Computed values

formula & system & theory & remark & lower limit of log10 of the uptake rate on NH-covered TiN over that on HfO2 (250 °C) & upper limit of log10 of the uptake rate on NH-covered TiN over that on HfO2 (250 °C) \\
\hline
TiN(111), with a full layer of NH in the places of the next N versus amorphous HfO2 with 6.7 OH per nm² & initial uptake of MoO2Cl2 after the inhibitor butanethiol (100 Pa; a full layer wherever it stays), precursor at 10 Pa & transition-state theory on optB88-vdW//r2SCAN+rVV10 (no better than guessing on published processes) & r2SCAN+rVV10 missed its lab check on sticking probabilities; first steps on ideal surfaces, not a film's selectivity; one patch of a glass that a learned potential made; the limits are for a further step that takes 1 s or no time; this approach missed its lab check on selectivity & -6.2 & 0.9 \\